First-principles data

We ran r2SCAN meta-GGA on cubic Zn4P6N12S (I-43m, no. 217) (uniaxially strained by -3% along [111]) (remark: doubtful) and found that its hole mass (harmonic mean over directions) is 1.936 m_e.
We ran MVS on CuAl2O4 spinel (uniaxially strained by +1% along [001]) and found that its density of states within about 0.4 eV of the Fermi level is 0.414 states/eV per atom, its spin polarisation near the Fermi level is -99.49 % and its largest spin moment on one atom is 0.672 μB.